Simulation summary

amorphous InGaZnO4 of low density (5.53 g/cm³), H atom (neighbours In at 1.84 Å (which has 5 O), In at 2.30 Å (5 O); nearest O at 2.63 and 2.67 Å) at interstitial H (charge -1; as H on metal; nearest metals In at 1.8 Å, In at 2.3 Å, Ga at 3.2 Å, Zn at 3.5 Å and Ga at 3.5 Å) by DFT (r2SCAN) (remark: such values missed their lab check, which had only other elements; a learned potential made the glass; usually not the lowest form at this charge) -> C_Q (e²qQ/h) of ²H 0.039 MHz, electric field gradient asymmetry parameter 0.37
Al2O3(0001) (α phase, clean surface), O atom (bonded to H and C; donating an H bond to O) of intact adsorbed hexafluoroacetylacetone (enol), coverage 0.73 × 10¹⁴ cm⁻² by HSE06 ΔSCF on r²SCAN+rVV10 geometries (remark: its lab check passed, but had no case like this; at best metastable, as a reacted form is lower; a bond of the surface opens) -> O 1s core-level binding energy (CLBE, from the surface's pre-adsorption vacuum level, aligned to one measured peak) 538.69 eV, binding energy offset of the oxygen 1s photoemission peak from the substrate's own peak 3.45 eV
model SiOCH: methylated a-SiO2, 2.8 Si-CH3 nm⁻², 1.4 OH nm⁻², reaction O-H* + Zr(NMe2)4 → O-Zr(NMe2)3* + HNMe2 (Zr(NMe2)4 = tetrakis(dimethylamido)zirconium), 1.45 nm² supercell, gas pressure 10 Pa by transition-state theory on optB88-vdW//r²SCAN+rVV10 (remark: not checked against measurements; an upper limit; one patch of a glass that a learned potential made; the slab may have a lower form) -> Ea,des of the gaseous product at 250 °C (Arrhenius) 0.66 eV, log10(k_des/s⁻¹) of the gaseous product at 250 °C 11.2
clean Si(100)-p(2×2) with buckled dimers, Si atom (bonded to 3 C and Cl) of intact adsorbed SiMe3Cl, coverage 0.85 × 10¹⁴ cm⁻² by HSE06 ΔSCF on r²SCAN+rVV10 geometries (remark: not checked against measurements; at best metastable, as a reacted form is lower; less sure, as electrons probably drifted into a level that the hole pulls down) -> Si 2p3/2 binding energy shift relative to Si bonded to 3 C and one Cl in gas-phase SiMe3Cl 0.07 eV
gas-phase dissociation InMe2Et → InMeEt + CH3 by CCSD(T)//ωB97X-D3(BJ) (remark: not checked against measurements) -> bond dissociation energy D_0 2.70 eV
a-In–Ga–Zn–O with cation ratio In:Ga:Zn = 10:1:1, In atom (bonded to 5 O at 2.10 to 2.32 Å), undefected host, quenched structure no. 4 by r²SCAN with semicore states (remark: such values missed their lab check, which had only other elements; a learned potential made the glass) -> QCC C_Q for In-115 -127 MHz
hydroxylated m-HfO2(-111) with terminal and bridging OH coverages of 2.3 and 2.3 nm⁻², O atom (in C2H6HfO2; bonded to C and Hf, and to Hf of the surface) of the adsorbed product of the step O-H* + O-Hf(OMe)3* → (O)2Hf(OMe)2* + MeOH (earlier: Hf(OMe)4 monomer binds at O-H and loses OMe as MeOH), coverage 0.76 × 10¹⁴ cm⁻² by HSE06 ΔSCF on r²SCAN+rVV10 geometries (remark: its lab check passed, but had no case like this; the product may have lower forms) -> O 1s core-level binding energy (CLBE, from the surface's pre-adsorption vacuum level, aligned to one measured peak) 536.43 eV, binding energy offset of the oxygen 1s photoemission peak from the substrate's own peak 1.24 eV
atomic N adsorbed on fluorinated rutile TiO2(110), with 5.2 terminal F and 5.2 bridging F per nm², coverage of 0.87 × 10¹⁴ cm⁻² by r²SCAN+rVV10 (remark: the surface is metastable, as it has a lower form) -> distortion energy of the surface on adsorption 1.27 eV, interaction energy (E_int) of the distorted fragments, adsorbate and surface -1.60 eV, non-local dispersion part of the adsorption energy -0.13 eV, ΔZPE of adsorption 0.10 eV, highest harmonic wavenumber of the adsorbate 960 cm^-1
aqueous conversion of [Ni(C2H6O2)(H2O)4]²⁺ (octahedral, triplet, ligand bound by 2 alcohol OH, protonated at coordinated alcohol O ×2) to [Ni(C2H6O2)(H2O)5]²⁺ (octahedral, triplet, ligand bound by 1 alcohol OH, protonated at alcohol O and coordinated alcohol O), balanced by liquid water; ligand, in any protonation state: ethylene glycol by PBE0-D3(BJ)/SMD//B3LYP-D4 with no outer waters (remark: not checked against measurements) -> standard Gibbs free energy change at 25 °C 8.5 kJ mol⁻¹
IrCl/IrSi(011), Si-terminated, axes b < a < c by RPBE//rev-vdW-DF2 (remark: the same calculation in rev-vdW-DF2 missed its lab check) -> formation energy with Ir(s), HCl(g) and H2(g) as reference states 0.00 eV
a 4-atom Ag cluster on monolayer WSe2, lowest heaped or upright form by r²SCAN+rVV10 -> shortest Ag-Ag bond length in the cluster 2.62 angstrom, shortest bond length to surface Se 2.63 angstrom, Q_Bader of the cluster 0.22 e, ms of the cluster (Hirshfeld, net) 0.0 Bohr magnetons, metal–support adhesion energy of the whole cluster, with the free cluster held in its adsorbed shape (positive if bound) 1.72 eV
amorphous SiBCN with 8% H (modelled as Si28B24N54C8H10), one triplet O2 molecule by r²SCAN on r²SCAN+rVV10 geometries (remark: not checked against measurements; the glass is a bond-switching model; the search can miss sites where the gas takes an electron or reacts; in some cells counted from a lower form of the glass, or another electronic state may be lower, or a lower site may be missing) -> solution energy at the most stable site (relative to the free gas, negative if bound, median of 5 cells) -0.12 eV